At the DFT (PBEsol) level, the Mg3Y4Ru2 (110) surface (P2/m) (3.4 Å film) shows an E_surf of 1.2 J/m2.
According to DFT (PBEsol), the Y4Au3Zn (110) surface (P4/mmm) (5.0 Å film) has an E_surf of 1.2 J/m2.
At the HSE06 hybrid DFT level, the (10-10) surface of Sc2Zn3Al (P63/mmc) (13.6 Å film) (remark: doubtful: it includes the strain energy of another functional's geometry) shows an E_surf of 1.4 J/m2.
At the DFT (PBEsol) level, the Ag5Cu2 (11-20) surface (R-3m) (4.2 Å film) shows an E_surf of 1.3 J/m2.
According to HSE06 hybrid DFT, the Ca3Mg2Ga (100) surface (Cmmm) (8.0 Å film) (remark: doubtful: it includes the strain energy of another functional's geometry) has an E_surf of 0.6 J/m2.
According to LAK, the (001) surface of TlCl (thallium chloride) (Fm-3m) (19.0 Å film) (remark: doubtful: it includes the strain energy of another functional's geometry) has an E_surf of 0.1 J/m2.
At the DFT (PBEsol) level, the MgHg4STe4 (100) surface (I-4m2) (9.1 Å film) shows an E_surf of 0.2 J/m2.
At the MS0 level, the W5Mo (110) surface (P4/mmm) (8.9 Å film) (remark: doubtful: it includes the strain energy of another functional's geometry) shows an E_surf of 3.5 J/m2.
At the DFT (PBEsol) level, the Ta5Rh4Pt (101) surface (P4/mmm) (5.6 Å film) shows an E_surf of 2.9 J/m2.
According to PET-OMAD-S (machine-learned potential), the Si4C (11-20) surface (R-3m) (5.2 Å film) has an E_surf of 1.1 J/m2.
According to PET-OMat-S (machine-learned potential), the ZrNb3C2N2 (110) surface (P4/mmm) (6.7 Å film) has an E_surf of 1.1 J/m2.
At the DFT (PBEsol) level, the Ru2NiCu (110) surface (P4/mmm) (7.2 Å film) shows an E_surf of 2.8 J/m2.
At the PET-MAD-S 1.6 (machine-learned potential) level, the (100) surface of Mg4ScSe5 (I4/mmm) (7.7 Å film) shows an E_surf of 0.8 J/m2.
At the WC level, the Pd2Ni (001) surface (I4/mmm) (16.3 Å film) (remark: doubtful: it includes the strain energy of another functional's geometry) shows an E_surf of 1.8 J/m2.
According to DFT (PBEsol), the ScZrSnC (11-20) surface (P-6m2) (8.3 Å film) has an E_surf of 2.0 J/m2.
At the r2SCAN meta-GGA level, the (110) surface of Sc3CoIn2 (P4/mmm) (4.5 Å film) shows an E_surf of 1.3 J/m2.
At the HSE06 hybrid DFT level, the Ni3Ga2Al (110) surface (P4/mmm) (4.0 Å film) (remark: doubtful: it includes the strain energy of another functional's geometry) shows an E_surf of 1.5 J/m2.
According to PET-OMat-S (machine-learned potential), the NaRhSe2 (11-20) surface (R-3m) (7.6 Å film) has an E_surf of 0.7 J/m2.
At the EAM (force field) level, the Ag7Cu3 (010) surface (Amm2) (6.0 Å film) shows an E_surf of 1.0 J/m2.
At the HSE06 hybrid DFT level, the (010) surface of Cu2GeS3 (copper germanium sulfide) (Imm2) (5.5 Å film) (remark: doubtful: it includes the strain energy of another functional's geometry) shows an E_surf of 0.3 J/m2.
At the PET-MAD-S 1.6 (machine-learned potential) level, the Ta2WGe3Si3 (001) surface (C2) (19.8 Å film) shows an E_surf of 1.8 J/m2.
According to SCAN+rVV10, the BeAg2I4 (101) surface (I-42m) (11.2 Å film) (remark: doubtful: it includes the strain energy of another functional's geometry) has an E_surf of 0.2 J/m2.
According to PET-OMat-S (machine-learned potential), the (110) surface of Nb2MoZn (P4/mmm) (9.2 Å film) has an E_surf of 2.0 J/m2.
At the PET-OMAD-S (machine-learned potential) level, the LaCu2InGe (100) surface (P4/nmm) (4.3 Å film) shows an E_surf of 1.1 J/m2.
According to r2SCAN+D3(BJ), the AuAg3 (010) surface (C2/m) (7.2 Å film) has an E_surf of 1.5 J/m2.
According to DFT (PBEsol), the Ti2TaGe2 (100) surface (P4/mbm) (13.5 Å film) has an E_surf of 2.6 J/m2.
At the PET-OMAD-S (machine-learned potential) level, the CaRhZn (110) surface (Pnma) (11.1 Å film) shows an E_surf of 1.3 J/m2.
According to rMS-RPBEl, the (100) surface of CaPt2AlGe (P4/nmm) (8.2 Å film) (remark: doubtful: it includes the strain energy of another functional's geometry) has an E_surf of 1.1 J/m2.
According to HSE06 hybrid DFT, the Sr2In3Bi2 (110) surface (C2/m) (4.7 Å film) (remark: doubtful: it includes the strain energy of another functional's geometry) has an E_surf of 0.4 J/m2.
At the SCAN+rVV10 level, the (110) surface of B2 ScIr (Pm-3m) (9.0 Å film) (remark: doubtful: it includes the strain energy of another functional's geometry) shows an E_surf of 2.4 J/m2.
According to r2SCAN meta-GGA, the SrHgPb (11-20) surface (P63mc) (5.0 Å film) has an E_surf of 0.7 J/m2.
At the r2SCAN meta-GGA level, the CoPtCu2 (100) surface (I-4m2) (3.7 Å film) (remark: doubtful: the reference from which the result counts may be unsound) shows an E_surf of 1.8 J/m2.